At the LDA level, CuCdZnO3 [P-3m1] shows a near-Fermi-level density of states (DOS, window half-width ≈ 0.4 eV) of 0.449 states/eV per atom, a DOS spin polarization near E_F of -51.25 % and a max. atomic spin moment m_s of 0.553 μ_B.

According to SCAN, Fe8B3C [P422] has a near-Fermi-level density of states (DOS, window half-width ≈ 0.4 eV) of 0.475 states/eV per atom, a DOS spin polarization near E_F of -43.61 % and a max. atomic spin moment m_s of 2.404 μ_B.

At the revTPSS level, WC-type molybdenum mononitride [P-6m2, no. 187] shows a near-Fermi-level density of states (DOS, window half-width ≈ 0.4 eV) of 0.563 states/eV per atom.

At the PBEsol level, Ti4Al3Ag [I4/mmm] shows a near-Fermi-level density of states (DOS, window half-width ≈ 0.4 eV) of 0.956 states/eV per atom, an arithmetic mean of the Voigt and Reuss shear moduli of 59.43 GPa, an E_Hill of 153.7 GPa, a highest Gamma-point phonon wavenumber of the calculated cell of 327.7 cm-1, an energy of mixing ΔE_mix (reference states: TiAl and TiAg, both in space group P4/mmm) of -16.79 meV atom⁻¹ and a Poisson's ratio (Voigt–Reuss–Hill average) of 0.293.

At the r2SCAN+SOC level, hexagonal ScLu₃B₈ [P6/mmm, no. 191] shows a near-Fermi-level density of states (DOS, window half-width ≈ 0.4 eV) of 0.263 states/eV per atom and an energy of mixing ΔE_mix (reference states: ScB₂ and LuB₂, both in space group P6/mmm) of 5.422 meV atom⁻¹.

At the HSE06 level, L12 CrNi3 [Pm-3m] shows a near-Fermi-level density of states (DOS, window half-width ≈ 0.4 eV) of 0.623 states/eV per atom, a DOS spin polarization near E_F of 15.79 % and a max. atomic spin moment m_s of 3.198 μ_B.

At the vdW-DF-cx level, tetragonal LuSiS [P4/nmm, no. 129] shows a near-Fermi-level density of states (DOS, window half-width ≈ 0.4 eV) of 0.281 states/eV per atom.

According to LDA, tetragonal Ga₆PtNiCo₄ [I4/mmm, no. 139] (P = 15 GPa) has a near-Fermi-level density of states (DOS, window half-width ≈ 0.4 eV) of 0.416 states/eV per atom.

According to HISS, Cd3Sn3Bi2AsSb3 [Cm] has a near-Fermi-level density of states (DOS, window half-width ≈ 0.4 eV) of 0.114 states/eV per atom and an energy of mixing ΔE_mix (reference states: CdSnAsSb and CdSnBiSb, both in space group R3m) of -2.347 meV atom⁻¹.

According to HSE06, orthorhombic Cr₂Cu₂SrBaAs₄ [C222, no. 21] has a near-Fermi-level density of states (DOS, window half-width ≈ 0.4 eV) of 0.280 states/eV per atom, a DOS spin polarization near E_F of 86.62 %, a max. atomic spin moment m_s of 3.471 μ_B and an energy of mixing ΔE_mix (reference states: BaCuCrAs₂ and SrCuCrAs₂, both in space group I-4m2) of 4.725 meV atom⁻¹.

According to SCAN, Nb2CoAl8 [P4/mmm] has a near-Fermi-level density of states (DOS, window half-width ≈ 0.4 eV) of 0.472 states/eV per atom.

According to AM05, orthorhombic Pt₂Pd₆Zr [Immm, no. 71] has a near-Fermi-level density of states (DOS, window half-width ≈ 0.4 eV) of 0.902 states/eV per atom.

According to PBEsol, V3Si2Ge4 [C2] has a near-Fermi-level density of states (DOS, window half-width ≈ 0.4 eV) of 0.502 states/eV per atom, an arithmetic mean of the Voigt and Reuss shear moduli of 128.2 GPa, an E_Hill of 304.2 GPa, a highest Gamma-point phonon wavenumber of the calculated cell of 360.1 cm-1, an energy of mixing ΔE_mix (reference states: VGe₂ and VSi₂, both in space group P6222) of 25.28 meV atom⁻¹ and a Poisson's ratio (Voigt–Reuss–Hill average) of 0.187.

At the MGGAC level, cubic GaAs₂ [Pa-3, no. 205] (remark: doubtful) shows a near-Fermi-level density of states (DOS, window half-width ≈ 0.4 eV) of 0.485 states/eV per atom.

At the rev-vdW-DF2 level, monoclinic Ir₅Mn [P2/m, no. 10] shows a near-Fermi-level density of states (DOS, window half-width ≈ 0.4 eV) of 0.953 states/eV per atom, a DOS spin polarization near E_F of 18.70 % and a max. atomic spin moment m_s of 2.471 μ_B.

According to PBEsol, cubic V₃HfC₄ [Pm-3m, no. 221] has a near-Fermi-level density of states (DOS, window half-width ≈ 0.4 eV) of 0.524 states/eV per atom, an arithmetic mean of the Voigt and Reuss shear moduli of 208.1 GPa, an E_Hill of 505.2 GPa, a highest Gamma-point phonon wavenumber of the calculated cell of 813.2 cm-1, an energy of mixing ΔE_mix (reference states: HfC and VC, both in space group Fm-3m) of 151.2 meV atom⁻¹ and a Poisson's ratio (Voigt–Reuss–Hill average) of 0.214.

At the HSE06 level, monoclinic Sn₅GeSi₂C₂ [Cm, no. 8] shows a near-Fermi-level density of states (DOS, window half-width ≈ 0.4 eV) of 0.052 states/eV per atom and an energy of mixing ΔE_mix (reference states: Sn₅GeSi₄ and Sn₅GeC₄, both in space group Imm2) of 73.43 meV atom⁻¹.

According to rev-vdW-DF2, monoclinic AlWS₄ [C2/m, no. 12] has a near-Fermi-level density of states (DOS, window half-width ≈ 0.4 eV) of 0.180 states/eV per atom.

At the r2SCAN level, cubic CuAu₃ [Pm-3m, no. 221] shows a near-Fermi-level density of states (DOS, window half-width ≈ 0.4 eV) of 0.272 states/eV per atom.

At the HSE06 level, monoclinic In₅GaN₂Bi₄ [C2, no. 5] (remark: doubtful) shows a near-Fermi-level density of states (DOS, window half-width ≈ 0.4 eV) of 0.329 states/eV per atom.

At the LDA level, trigonal ZrHf₄S₉Te [P3m1, no. 156] shows a near-Fermi-level density of states (DOS, window half-width ≈ 0.4 eV) of 0.185 states/eV per atom.

According to PBEsol+SOC, monoclinic NiCo₇Ti₄ [P2/m, no. 10] has a near-Fermi-level density of states (DOS, window half-width ≈ 0.4 eV) of 1.410 states/eV per atom.

At the HSE12 level, orthorhombic Ta₃B₄ [Immm, no. 71] shows a near-Fermi-level density of states (DOS, window half-width ≈ 0.4 eV) of 0.216 states/eV per atom.

At the PBEsol level, tetragonal InAu [P4/nmm, no. 129] shows a near-Fermi-level density of states (DOS, window half-width ≈ 0.4 eV) of 0.294 states/eV per atom and a highest Gamma-point phonon wavenumber of the calculated cell of 168.0 cm-1.

According to AM05, TiNbMnRu [Cmm2] has a near-Fermi-level density of states (DOS, window half-width ≈ 0.4 eV) of 0.412 states/eV per atom.

At the MS0 level, Ca2MgAu [Cmmm] shows a near-Fermi-level density of states (DOS, window half-width ≈ 0.4 eV) of 0.682 states/eV per atom.

At the r2SCAN level, monoclinic V₅NbN₃ [Cm, no. 8] shows a near-Fermi-level density of states (DOS, window half-width ≈ 0.4 eV) of 0.570 states/eV per atom, a highest Gamma-point phonon wavenumber of the calculated cell of 680.2 cm-1 and an energy of mixing ΔE_mix (reference states: Nb₂N and V₂N, both in space group P-31m) of 38.52 meV atom⁻¹.

At the r2SCAN level, tetragonal Zr₆CO₅ [P4/mmm, no. 123] shows a near-Fermi-level density of states (DOS, window half-width ≈ 0.4 eV) of 0.302 states/eV per atom.

According to HSE06, tetragonal Al₂Ru₃Mo [P4/mmm, no. 123] has a near-Fermi-level density of states (DOS, window half-width ≈ 0.4 eV) of 0.352 states/eV per atom.

At the HSE06 level, tetragonal Pd₄Ru₂Sc₃Zr₃ [I4/mmm, no. 139] (+1.6% biaxial (110) strain at constant perpendicular cell length) shows a near-Fermi-level density of states (DOS, window half-width ≈ 0.4 eV) of 0.497 states/eV per atom, a total energy per atom referenced to zero strain of 9.458 meV atom⁻¹ and a mean in-plane normal stress in the tension-positive convention of 5.063 GPa.

At the HSE06+D3(BJ) level, Mo2ReS5Te [Cm] shows a near-Fermi-level density of states (DOS, window half-width ≈ 0.4 eV) of 0.237 states/eV per atom.

According to optB86b-vdW, monoclinic InAg₆ [C2/m, no. 12] has a near-Fermi-level density of states (DOS, window half-width ≈ 0.4 eV) of 0.280 states/eV per atom.